Simulation summary

crystal  case  functional  remark  result
gaseous CBr2I  name: dibromoiodomethyl radical  ωB97X-D3(BJ)  -  harmonic vibrational wavenumber (mode 1 of 6, in increasing order) 136 cm^-1; harmonic vibrational wavenumber (mode 2 of 6, in increasing order) 148 cm^-1; harmonic vibrational wavenumber (mode 3 of 6, in increasing order) 170 cm^-1; harmonic vibrational wavenumber (mode 4 of 6, in increasing order) 282 cm^-1; harmonic vibrational wavenumber (mode 5 of 6, in increasing order) 818 cm^-1; harmonic vibrational wavenumber (mode 6 of 6, in increasing order) 837 cm^-1
Cr-substituted polar orthorhombic HfO₂ with Cr on 12.5% of cation sites and 3.12% of the O sites vacant to compensate it  σ = 0, Hf₂₈Cr₄O₆₂ SQS (one configuration), monodomain, direction 1 = longest axis, direction 3 = +P defined from the fluorite structure  DFT (LDA)  not checked against measurements  33 component of the piezoelectric stress tensor e -1.18 C m⁻²; 31 component of the piezoelectric stress tensor e -0.99 C m⁻²; 32 component of the piezoelectric stress tensor e -1.25 C m⁻²; 15 component of the piezoelectric stress tensor e -0.13 C m⁻²; 24 component of the piezoelectric stress tensor e 0.57 C m⁻²